| crystal | space group | system | theory | remark | activation energy for migration within the (001) plane [eV] | energy of the highest solute–vacancy exchange transition state above the lowest-energy solute–vacancy pair [eV] |
|---|---|---|---|---|---|---|
| Ti2AlN | P63/mmc | Ga migration by the vacancy mechanism, on Al's site, paired with a vacancy of Al | RPBE on r2SCAN geometries | not checked against measurements; activation energies built on it missed their lab check | 0.70 | 0.61 |